tetragonal NbW$_2$Mo$_5$ intermetallic (space group I4/mmm, #139), neutral Mo-on-W antisite (MoW), pure-element reservoirs, 32-atom supercell by hybrid DFT (HSE06) (remark: doubtful: it includes the strain energy of another functional's geometry) -> formation energy 0.1 eV
monoclinic Ba$_2$Al intermetallic (space group C2/m, #12) by DFT (LDA) -> near-Fermi-level density of states (DOS, window half-width ≈ 0.2 eV) 1.447 states/eV per atom
Zn3Cd3B2P2O14 (space group P1) by DFT-PBEsol -> computed band gap 2.7 eV
orthorhombic TlNiO$_3$ (thallium nickel oxide) (space group Pnma, #62), (100) face, film thickness 10.6 Å by DFT-PBEsol (remark: doubtful) -> surface energy per unit area 1.0 J m-2
orthorhombic Sr$_4$AuZn$_3$ intermetallic (space group Pmm2, #25), Pt-on-Au substitution (PtAu), 1 of 4 replaced by DFT-PBEsol -> near-Fermi-level density of states (DOS, window half-width ≈ 0.4 eV) 0.754 states/eV per atom
rhombohedral MgZr$_3$Rh$_4$ intermetallic (space group R$\bar{3}$m, #166), (11$\bar{2}$0) face, film thickness 11.4 Å by r2SCAN+D3(BJ)-ATM -> computed band gap 0.0 eV
hexagonal CeHg$_3$ intermetallic (space group P6$_3$/mmc, #194) by SCAN+rVV10 (remark: doubtful: it includes the strain energy of another functional's geometry) -> formation enthalpy -0.5 eV per atom
tetragonal MgLaYAg intermetallic (space group P4mm, #99) by DFT (r2SCAN) -> lattice parameter along the a axis 3.794 angstrom, c lattice constant 7.619 angstrom
Co3NiAl4 (space group P4/mmm), Cu substituting for Co (site 2 of 2), 1 in 12 by DFT (r2SCAN) -> near-Fermi-level density of states (DOS, window half-width ≈ 0.4 eV) 0.358 states/eV per atom, near-E$_F$ spin polarization 10.45 %, largest single-site spin moment (m$_{max}$) 0.903 Bohr magnetons
orthorhombic GdCuO$_3$ (gadolinium copper oxide) (space group Pnma, #62) by hybrid DFT (HSE06) -> magnetic moment 1.4 μB per atom
TiF (space group R-3m), sheet, 4 layers by rVV10 -> cleaving energy 0.4 J m-2
In8TeS2Se5 (space group P3m1), neutral Se vacancy (site 5 of 5), 48-atom cell, from the pure elements by r2SCAN+D3(BJ) -> formation energy 2.6 eV
cubic TiPdNiAl intermetallic (space group F$\bar{4}$3m, #216) by EAM (force field) -> elastic constant C$_{11}$ 73.22 GPa, elastic constant C$_{12}$ 92.48 GPa, elastic constant C$_{44}$ 52.91 GPa
tetragonal TiNb$_2$Cu intermetallic (space group P4mm, #99) by DFT (LDA) -> computed band gap 0.0 eV
tetragonal Nb$_2$Sn intermetallic (space group I4/mmm, #139), neutral vacancy on the Nb sublattice (VNb), calculated in a cell of 27 atoms by r2SCAN+D3(BJ)-ATM+SOC -> near-Fermi-level density of states (DOS, window half-width ≈ 0.4 eV) 0.547 states/eV per atom
NaCoF3 (space group Cmcm), (110) surface, 5.7 Å film by hybrid DFT (HSE06) -> electron affinity 2.2 eV